formula  case  method  remark  binding energy Eb of the fluorine 1s level with respect to the vacuum level of the surface without adsorbates (calibrated to one measured line) [eV]
fluorinated m-HfO2(-111) slab with 18.3 F atoms per nm² of surface  surface F atom (bonded to 2 Hf; 0.2 Å below the adsorbate-free surface's top heavy atom; one of 3 alike) beside intact adsorbed SiH(NMe2)3, areal coverage of 0.76 per square nanometer  PBEsol ΔSCF on r2SCAN+rVV10 geometries  its lab check passed, but had no case like this; the surface is metastable, as it has a lower form; a bond of the surface opens  692.66